Calculated properties

PBEsol gives Rh$_2$NiZn$_3$(10$\bar{1}$0) surface [P$\bar{3}$m1, #164] (10.8 Å film) an average DOS within approximately ±0.2 eV of the Fermi level of 0.731 states/eV per atom.
r²SCAN gives ThIrSi$_3$ [I4mm, #107] an average DOS within approximately ±0.2 eV of the Fermi level of 0.354 states/eV per atom.
r²SCAN predicts that HfPdSi(10$\bar{1}$0) surface [P$\bar{6}$2m, #189] (13.2 Å film) has an average DOS within approximately ±0.2 eV of the Fermi level of 0.304 states/eV per atom.
HSE06 predicts that a slab cut parallel to the (100) plane of CaZnGa$_3$ (about 8 Å thick) (remark: doubtful) has an average DOS within approximately ±0.2 eV of the Fermi level of 0.355 states/eV per atom.
r2SCAN+D3(BJ) gives Ta$_2$Ru(110) surface [P4/mmm, #123] (6.7 Å film) (remark: doubtful) an average DOS within approximately ±0.2 eV of the Fermi level of 0.924 states/eV per atom.
N12 predicts that FeSb$_2$O$_6$(100) surface [P4$_2$/mnm, #136] (9.4 Å film) has an average DOS within approximately ±0.2 eV of the Fermi level of 0.245 states/eV per atom and a max. atomic spin moment m$_s$ of 3.586 μ_B.
HSE06 gives VRh$_8$ [I4/mmm, #139] an average DOS within approximately ±0.2 eV of the Fermi level of 0.730 states/eV per atom.
SG4 gives CaSn$_2$Bi$_2$(001) surface [Cmcm, #63] (6.9 Å film) an average DOS within approximately ±0.2 eV of the Fermi level of 0.633 states/eV per atom.
PBEsol gives MnPd$_4$Al$_5$(110) surface [P4/mmm, #123] (8.5 Å film) an average DOS within approximately ±0.2 eV of the Fermi level of 0.466 states/eV per atom and a max. atomic spin moment m$_s$ of 2.998 μ_B.
HSE12 gives the (110) surface of Rh5Ni [P4/mmm] (3.8 Å film) an average DOS within approximately ±0.2 eV of the Fermi level of 1.005 states/eV per atom.
BEEF-vdW predicts that CuGaAl [P4/nmm, #129] has an average DOS within approximately ±0.2 eV of the Fermi level of 0.287 states/eV per atom.
PBEsol predicts that MoZn3 [Pm-3m] has an average DOS within approximately ±0.2 eV of the Fermi level of 0.252 states/eV per atom and a mean Fermi velocity ⟨v$_F$⟩ of 4.868 10⁵ m/s.
PBEsol predicts that Ag$_4$ZnIn$_2$ [C2/m, #12] has an average DOS within approximately ±0.2 eV of the Fermi level of 0.292 states/eV per atom.
MVS gives Ti$_3$Ge(110) surface [Cmcm, #63] (10.0 Å film) an average DOS within approximately ±0.2 eV of the Fermi level of 0.961 states/eV per atom.
WC predicts that a slab cut parallel to the (001) plane of Ti$_2$Co (about 10 Å thick ({100} on the underlying cubic axes), with Nb for the outermost Ti) has an average DOS within approximately ±0.2 eV of the Fermi level of 1.863 states/eV per atom and a max. atomic spin moment m$_s$ of 0.000 μ_B.
HSEsol gives Ta$_3$W$_2$Ru [P4/mmm, #123] an average DOS within approximately ±0.2 eV of the Fermi level of 0.382 states/eV per atom.